Simulation summary

crystal; space group; functional; result
GdPt₂Si₂; P4/nmm; r2SCAN; "optical absorption per unit volume of a small spherical particle in water between 400 and 700 nm 21 μm²/μm³; optical absorption per unit volume of a small spherical particle in water between 700 and 1350 nm 7.7 μm²/μm³"
Ga₄SnZn₂; C2/m; r2SCAN; "CIE 1976 lightness 95; CIELAB a* -1; b* (CIELAB color) -1; chroma (C*ab) 1"
CmSb₃O₉; Cmcm; r2SCAN shifted to the HSE06 gap; "long-wavelength index of refraction 1.94; electronic contribution to the dielectric constant 3.78; real refractive index (589 nm) 1.98; double refraction at long wavelengths 0.085; birefringence value (Δn) at λ = 589 nm 0.088; Abbe no. 35"
Ac₂O₇Pu₂; Fd3̄m; r2SCAN+U; "energy above hull (E_hull) 0.0 meV atom⁻¹; crystallographic density Dx 9.55 g/cm3"